| Formula | Symmetry | Functional | Computed E_g^dir [eV] |
|---|---|---|---|
| GaLaCaO4 | Pnma | hybrid DFT (HSE06) | 5.19 |